Q: What does transition-state theory on optB88-vdW//r2SCAN+rVV10 give for the reaction O-H* + Hf(NO3)4 → O-Hf(NO3)3* + HNO3 at a full inhibitor layer of acetic acid (bound by AcOH + OH* → C2H3O2* + H2O; 6.7 per nm²), less one molecule per cell, on non-crystalline HfO2 with 6.7 surface OH groups per square nanometer (supercell area 1.19 nm², p_gas = 10 Pa) (remark: not checked against measurements; a surface atom is drawn up, over an unknown barrier; from a constrained structure, not a true saddle; one patch of a glass that a learned potential made; with estimated vibrations)?
A: The log10 of the site-normalized net reaction rate in s⁻¹ at 150 °C, with competing channels neglected is 0.1, the log10 of the site-normalized net reaction rate in s⁻¹ at 250 °C, with competing channels neglected is 0.8 and the log10 of the site-normalized net reaction rate in s⁻¹ at 350 °C, with competing channels neglected is 0.1.

Q: What does transition-state theory on rev-vdW-DF2//r2SCAN+rVV10 give for tetrakis(ethylmethylamido)hafnium adsorbed on alpha-cristobalite SiO2(101) with 4.9 surface NH2 sites/nm² (supercell area 1.63 nm², p_gas = 10 Pa) (remark: not checked against measurements; the slab has a lower form; the surface is metastable, as it has a lower form)?
A: The base-10 logarithm of the equilibrium fractional coverage of the intact adsorbate at 250 °C, without reactions is -11.4.

Task: estimate the r2SCAN+rVV10 result for methoxo(methyl)bis(methylcyclopentadienyl)hafnium adsorbed on TiN(111) ending in a complete oxygen layer at the would-be nitrogen sites, with every third O atom bonded to H (slab cell with a surface area of 1.62 nm²).
Answer: shortest distance from the molecule's O to the surface's H 1.65 Å, maximum relative elongation of the molecule's Hf–O bonds on adsorption 4 % and total Bader charge of the adsorbed molecule 0.05 e

Q: What does optB88-vdW//r2SCAN+rVV10 give for the reaction HfCl4 → HfCl3* + Cl* at a full inhibitor layer of 1-octanethiol (bound by OctSH → C8H17S* + ½ H2; 6.1 per nm²) on bare W(110) surface (slab cell with a surface area of 1.48 nm²) (remark: not checked against measurements; a higher saddle may lie on the way; an unconfirmed saddle)?
A: The apparent barrier (transition state vs. separated reactants) is 3.27 eV, the energy barrier with respect to the adsorbed state is 3.68 eV and the transition-state destabilization by the inhibitor (positive if raised), inhibited minus uninhibited surface at their respective best sites is 5.72 eV.

Task: estimate the transition-state theory on r2SCAN+rVV10 result for the reaction Ru(EtCp)2 → C14H17Ru* + H* (by C-H scission; Ru(EtCp)2 = bis(ethylcyclopentadienyl)ruthenium) at a full inhibitor layer of (dimethylamino)trimethylsilane (bound by SiMe3(NMe2) → SiC5H14N* + ½ H2; 2.2 per nm²), less one molecule per cell, on bare Ru(10-10) (0.92 nm² cell, gas at 10 Pa) (remark: not checked against measurements; assumes that the H is carried off; crowded by its periodic images; its electronic state is in doubt; r2SCAN+rVV10's magnetism here may be an artefact; with estimated vibrations).
Answer: log10 of the site-normalized net reaction rate in s⁻¹ at 150 °C, with competing channels neglected 4.2, log10 of the site-normalized net reaction rate in s⁻¹ at 250 °C, with competing channels neglected 4.1 and log10 of the site-normalized net reaction rate in s⁻¹ at 350 °C, with competing channels neglected 4.1